First-principles data

At the HSE06+D3(BJ) level, an I atom occupying a S lattice site (next to 3 Bi) in Bi₃SbS₃Te₃ in Cm (1-in-9 replacement) shows a substitution energy of 0.2 eV.